Computed values

When PbMgTi2O6 [R-3] (no spin) is calculated with r²SCAN, the volume is 13.5 Å³/atom.
When K4HfSe4 [P-43m] is calculated with HSE06, the volume is 37.2 Å³/atom.